- La$_{4}$SnBi$_{2}$Se (space group P2/m, monoclinic): r2SCAN+rVV10 selenium 4p density of states at the Fermi energy per eV per selenium atom 0.011